Computed values

r2SCAN run on tetragonal TlAgCd₂O₄ [No. 123] finished: density = 9.28 g/cm³, cohesive energy = 3.12 eV/atom, states at Fermi level = 0.231 per eV per atom
r2SCAN+U run on monoclinic CrP₂O₇ [No. 14] finished: calculated band gap = 0.67 eV
r2SCAN run on orthorhombic Ca₃SnO₄ [No. 38] finished: volume = 14.8 Å³/atom
HSE06 run on Ca2TiReO6 [P21/c] finished: calculated least direct gap = 1.79 eV, density = 5.97 g/cm³, energy above competing phases = 2 meV/atom